Simulation summary

compound, symmetry, theory, bulk modulus K [GPa]
Pt2RhAl3, P4/mmm, PET-OMAD-S (machine-learned potential), 189
FePd₅, "Cmmm, No. 65", PET-OMat-S (machine-learned potential), 141
CaIn2Se4, P-42m, r2SCAN meta-GGA, 29
KBaSb, F-43m, HSE06 hybrid DFT, 20